According to r²SCAN, an O atom (bonded to 2 In, 1 Ga and 1 Zn; 3.73 Å from the defect) at interstitial H (charge -1; as a hydroxyl; nearest metals In at 2.5 Å, In at 2.6 Å, In at 2.6 Å, Ga at 2.7 Å and Zn at 3.0 Å) in amorphous In-Ga-Zn-O (In:Ga:Zn = 5:1:3) (remark: such values missed their lab check; a learned potential made the glass; it may ionize in a larger cell; metals trap two of the electrons, and in HSE06 such forms are almost never as stable as charge +1) has a quadrupole coupling C_Q of ¹⁷O of 2.49 MHz and a field-gradient asymmetry η of 0.53.
At the LAK on r2SCAN geometries level, an O atom (bonded to 2 In and 1 Ga; 3.79 Å from the defect) at interstitial H (charge -1; as a hydroxyl; nearest metals Zn at 2.4 Å, Zn at 2.4 Å, Ga at 2.8 Å, In at 2.9 Å and Ga at 3.0 Å) in amorphous In-Ga-Zn oxide (In:Ga:Zn = 2:1:1) (remark: such values missed their lab check; a learned potential made the glass; it may ionize in a larger cell; metals trap two of the electrons, and in HSE06 such forms are almost never as stable as charge +1) shows a quadrupole coupling C_Q of ¹⁷O of 4.90 MHz.
At the r2SCAN with semicore states level, an O atom (bonded to 3 Ga at 1.84 to 2.00 Å) in amorphous Ga-Zn oxide (Ga:Zn = 2:1) (defect-free, quenched sample 8) (remark: such values missed their lab check; a learned potential made the glass) shows a quadrupole coupling C_Q of ¹⁷O of 4.39 MHz.
According to r²SCAN, an O atom (bonded to 2 In and 1 Zn; 3.12 Å from the defect) at an O vacancy holding two H (charge +2; as one H on metal and a hydroxyl; the missing O was bonded to 4 In; nearest metals In at 2.1 Å, In at 2.3 Å, In at 2.3 Å, In at 2.6 Å and Ga at 3.5 Å) in amorphous In-Ga-Zn-O (In:Ga:Zn = 3:1:2) (remark: such values missed their lab check; a learned potential made the glass) has a quadrupole coupling C_Q of ¹⁷O of 4.71 MHz and a field-gradient asymmetry η of 0.31.
At the r²SCAN level, an O atom (bonded to 3 Ga; to 2 Ga and 1 Zn without the defect; 3.83 Å from the defect) at an O vacancy holding one H (charge -1; as H on metal; the missing O was bonded to 2 Ga and 1 Zn; nearest metals Ga at 1.4 Å, Ga at 1.8 Å, Zn at 2.8 Å, Ga at 3.2 Å and Ga at 3.3 Å) in amorphous Ga-Zn oxide (Ga:Zn = 5:1) (remark: such values missed their lab check; a learned potential made the glass; metals trap two of the electrons; the sign means little, as η is near 1) shows a quadrupole coupling C_Q of ¹⁷O of 5.01 MHz and a field-gradient asymmetry η of 0.91.
At the LAK on r2SCAN geometries level, an O atom (bonded to 3 Ga; 3.11 Å from the defect) at an O vacancy (charge +2; the missing O was bonded to 4 Ga; nearest metals Ga at 2.0 Å, Ga at 2.1 Å, Ga at 2.5 Å, Ga at 2.7 Å and Ga at 3.1 Å) in amorphous Ga2O3 (remark: such values missed their lab check; a learned potential made the glass) shows a quadrupole coupling C_Q of ¹⁷O of 4.86 MHz.
According to HSE06 on r2SCAN geometries, an O atom (bonded to 4 In; 2.67 Å from the defect) at an O vacancy holding one H (charge -1; as H on metal; the missing O was bonded to 4 In; nearest metals In at 1.8 Å, In at 2.1 Å, In at 2.5 Å, In at 2.5 Å and Ga at 3.4 Å) in amorphous In-Ga-Zn-O (In:Ga:Zn = 4:1:1) (remark: such values missed their lab check; a learned potential made the glass; it may ionize in a larger cell; metals trap two of the electrons, and in HSE06 such forms are almost never as stable as charge +1; the sign means little, as η is near 1) has a quadrupole coupling C_Q of ¹⁷O of -1.76 MHz.
According to LAK on r2SCAN geometries, an O atom (bonded to 2 In and 2 Ga; 3.93 Å from the defect) at interstitial H (charge -1; as a hydroxyl; nearest metals Ga at 2.3 Å, Ga at 2.4 Å, In at 2.6 Å, In at 2.8 Å and Ga at 3.0 Å) in amorphous In-Ga oxide (In:Ga = 2:1) (remark: such values missed their lab check; a learned potential made the glass; it may ionize in a larger cell; metals trap two of the electrons, and in HSE06 such forms are almost never as stable as charge +1; includes a lasting rearrangement of the glass; the sign means little, as η is near 1) has a quadrupole coupling C_Q of ¹⁷O of 1.90 MHz.
At the HSE06 on r2SCAN geometries level, an O atom (bonded to 1 In and 3 Ga; 3.06 Å from the defect) at interstitial H (charge -1; as a hydroxyl; nearest metals In at 2.5 Å, Ga at 2.6 Å, Ga at 2.6 Å, In at 3.0 Å and Ga at 3.2 Å) in non-crystalline In-Ga oxide of metal composition In:Ga = 1:5 (remark: such values missed their lab check; a learned potential made the glass; metals trap two of the electrons, and in HSE06 such forms are almost never as stable as charge +1) shows a quadrupole coupling C_Q of ¹⁷O of 4.08 MHz.
At the HSE06 on r2SCAN geometries level, an O atom (bonded to 1 In and 2 Ga; 3.73 Å from the defect) at interstitial H (charge +1; as a hydroxyl; nearest metals Ga at 2.4 Å, Zn at 2.5 Å, In at 2.6 Å, In at 2.8 Å and Zn at 3.4 Å) in amorphous In-Ga-Zn-O (In:Ga:Zn = 1:4:1) (remark: such values missed their lab check; a learned potential made the glass) shows a quadrupole coupling C_Q of ¹⁷O of 4.46 MHz.
According to r²SCAN, an O atom (bonded to 1 In and 3 Zn; 2.57 Å from the defect) at an O vacancy holding one H (charge -1; as H on metal; the missing O was bonded to 1 In, 1 Ga and 2 Zn; nearest metals Zn at 1.5 Å, Ga at 1.7 Å, Zn at 2.0 Å, In at 2.6 Å and Ga at 3.5 Å) in amorphous In-Ga-Zn-O (In:Ga:Zn = 1:3:6) (remark: such values missed their lab check; a learned potential made the glass; metals trap two of the electrons, and in HSE06 such forms are almost never as stable as charge +1) has a quadrupole coupling C_Q of ¹⁷O of -1.89 MHz and a field-gradient asymmetry η of 0.76.
According to LAK on r2SCAN geometries, an O atom (bonded to 1 In and 2 Ga; 3.04 Å from the defect) at an O vacancy (charge +2; the missing O was bonded to 1 In and 2 Ga; nearest metals Ga at 2.1 Å, Ga at 2.4 Å, Ga at 2.8 Å, In at 3.2 Å and Ga at 3.4 Å) in amorphous In-Ga oxide (In:Ga = 1:2) (remark: such values missed their lab check; a learned potential made the glass; includes a lasting rearrangement of the glass) has a quadrupole coupling C_Q of ¹⁷O of 5.73 MHz.